Simulation summary

With r2SCAN+rVV10, we obtain for AgPd$_2$Te$_4$ (P2/m) a density of states at the Fermi energy of 0.40 per eV per atom.

Calculations on ScZrPtCu (F-43m) with r2SCAN yield a density of states at the Fermi energy of 0.78 per eV per atom.

With r2SCAN, we obtain for Co$_2$Rh$_5$Pt$_5$ (C2/m) a density of states at the Fermi energy of 1.08 per eV per atom.

Calculations on LuNi$_7$O$_{12}$ (Im-3) with r2SCAN+U yield a density of states at the Fermi energy of 0.15 per eV per atom.

With r2SCAN, we obtain for La$_2$Pd$_6$GeB (R-3m) a density of states at the Fermi energy of 0.68 per eV per atom.

With r2SCAN, we obtain for Ni2PdPt6 (C2/m) a density of states at the Fermi energy of 0.77 per eV per atom.

With r2SCAN, we obtain for CaSnGe (P3m1) a density of states at the Fermi energy of 0.078 per eV per atom.

With r2SCAN, we obtain for TaNi4Cu (F-43m) a density of states at the Fermi energy of 0.62 per eV per atom.

With r2SCAN, we obtain for MgZrGe (Pnma) a density of states at the Fermi energy of 0.36 per eV per atom.

Calculations on Dy$_4$FeGa$_{12}$ (Im-3m) with r2SCAN yield a density of states at the Fermi energy of 0.25 per eV per atom.

Calculations on Cr$_3$MnIr$_{12}$ (P4/mmm) with r2SCAN yield a density of states at the Fermi energy of 0.67 per eV per atom.

With r2SCAN, we obtain for CaPd3B (P21/m) a density of states at the Fermi energy of 0.23 per eV per atom.

Calculations on Sc$_3$TiTa$_3$N$_8$ (R-3m) with r2SCAN yield a density of states at the Fermi energy of 0.24 per eV per atom.

Calculations on NdMnGe (P4/nmm) with r2SCAN yield a density of states at the Fermi energy of 0.079 per eV per atom.

With r2SCAN, we obtain for CaMnIn$_4$S$_8$ (R3m) a density of states at the Fermi energy of 0.007 per eV per atom.

With r2SCAN, we obtain for La$_7$GeN$_5$ (Cmcm) a density of states at the Fermi energy of 0.31 per eV per atom.